Simulation summary

Calculations on a neutral Ga interstitial in InGa3S4 in R3m (32-atom cell, from the pure elements) with LDA (remark: doubtful: it includes the strain energy of another functional's geometry) yield a defect formation energy of 1.4 eV.
With r2SCAN+D3(BJ)-ATM+SOC, we obtain for the neutral Zr self-interstitial in cubic BiZr in P213 (32-site supercell, μ_Zr at the Zr-rich limit) (remark: doubtful: it includes the strain energy of another functional's geometry) a defect formation energy of 4.1 eV.